{"formula": "tetragonal YTi₃Se", "sg": "No. 129", "xc": "HSE06", "theoretical VBM–CBM gap [eV]": 0.0}